ωB97M-V//ωB97X-D3(BJ) gives the gas-phase dissociative electron attachment e⁻ + MeCH=NH → CH3CHN + H⁻ (parent molecule: ethanimine) (remark: not checked against measurements) an Eth (thermochemical, 0 K) of 3.03 eV.

CCSD(T)//ωB97X-D3(BJ) predicts that the dissociative (e, 2e) ionization of an isolated GeH2(C2H4) molecule into free C2H4 and the loosely bound complex GeH2⁺ (remark: not checked against measurements) has an Eth (thermochemical, 0 K) of 9.59 eV.

B2GP-PLYP-D3(BJ)//ωB97X-D3(BJ) gives the gas-phase dissociative electron attachment e⁻ + Hf(NMe2)3(OEt) → Hf(NMe2)2(OEt)⁻ + NMe2 (remark: not checked against measurements) an Eth (thermochemical, 0 K) of 3.91 eV.

B2GP-PLYP-D3(BJ)//ωB97X-D3(BJ) gives the gas-phase dissociative electron attachment e⁻ + c-C4H6F2 → C4H6F (SMILES F[C]1CCC1) + F⁻ (parent molecule: 1,1-difluorocyclobutane) (remark: not checked against measurements) an Eth (thermochemical, 0 K) of 1.79 eV.

PBE0-D3(BJ)//ωB97X-D3(BJ) gives the gas-phase reaction e + Sc(OH) → OH⁺ + Sc + 2e (remark: not checked against measurements) an Eth (thermochemical, 0 K) of 17.82 eV.

ωB97M-V//ωB97X-D3(BJ) gives the gas-phase dissociative ionization e⁻ + GaCl3(CO) → GaCl3 + CO⁺ + 2 e⁻ (remark: not checked against measurements) an Eth (thermochemical, 0 K) of 14.50 eV.

PBE0-D3(BJ)//ωB97X-D3(BJ) gives the gas-phase dissociative ionization e⁻ + GeMe3(O2CH) → GeMe3 + O2CH⁺ (rearranged) + 2 e⁻ (remark: not checked against measurements) an Eth (thermochemical, 0 K) of 12.02 eV.

B2GP-PLYP-D3(BJ)//ωB97X-D3(BJ) predicts that the appearance of F⁺ from gaseous AsHF under electron impact (co-products: AsH + 2 e⁻) (remark: not checked against measurements) has an Eth (thermochemical, 0 K) of 21.56 eV.

PBE0-D3(BJ)//ωB97X-D3(BJ) predicts that the dipolar dissociation (DD) channel e⁻ + CH2Br2 → Br⁻ + [CH2Br]⁺ + e⁻ (gas phase) (remark: not checked against measurements) has an Eth (thermochemical, 0 K) of 8.17 eV.

B2GP-PLYP-D3(BJ)//ωB97X-D3(BJ) predicts that the reaction SiH3Cl(g) + e⁻ → SiH2Cl(g) + H⁻(g) (remark: not checked against measurements) has an Eth (thermochemical, 0 K) of 3.30 eV.

PBE0-D3(BJ)//ωB97X-D3(BJ) predicts that the gas-phase dissociative electron attachment e⁻ + GaMe2(NMe2) → GaMe(NMe2) + CH3⁻ (remark: not checked against measurements) has an Eth (thermochemical, 0 K) of 3.25 eV.

PBE0-D3(BJ)//ωB97X-D3(BJ) predicts that the gas-phase reaction e + NiBr → Ni⁺ + Br + 2e (remark: not checked against measurements; includes a large, rough spin-orbit shift) has an Eth (thermochemical, 0 K) of 11.14 eV.